HSE12s gives Sc2Se3 (scandium sesquiselenide) (Fddd) (+3% uniaxial strain along [001]) a calculated VBM–CBM gap of 1.5 eV. Experiment gives unstrained Sc2Se3 (Fddd) a band gap of 2.13 eV. DFT-r2SCAN gives Sb2O5 (Pbam) a relative total energy (C2/c phase taken as zero) of 64.96 meV per atom. DFT-r2SCAN gives VNb2Ta2N5 (P-6m2) (-1.5% biaxial strain in the (0001) plane) a DOS near EF (about ±0.2 eV) of 0.051 states/eV per atom, a strain-induced change in total energy of 12.22 meV per atom and a mean in-plane normal stress in the tension-positive convention of -12.49 GPa. PBEsol+DMFT predicts that In4Ni2LuY (Amm2) has a long-time d-shell moment in the paramagnet (maximum over sites) of 0.030 μ_B, a largest unscreened (instantaneous) d-shell local moment of 0.983 μ_B and a m*/m_band of 1.082.